{"formula": "extra O atom at an interstitial site near the amorphous HfO2/amorphous In2O3 interface", "case": "d = 2.9 Å into a-In2O3 (interface 2), coordination 1 Hf + 2 In for charge +1 and 4 In for charge -2", "xc": "DFT-HSE06", "remark": "one site in one model; one charge is only metastable; the glass itself may hold the carrier; the defect moves or rebonds away from this site; not converged with the cell's size; this method missed its lab check", "defect level (0/-2) above EV of a-In2O3 [eV]": 2.08, "conduction band minimum of amorphous In2O3 minus the (0/-2) charge transition level [eV]": -0.04, "defect level (0/-2) above EV of a-HfO2 [eV]": 2.10, "conduction band minimum of amorphous HfO2 minus the (0/-2) charge transition level [eV]": 3.46}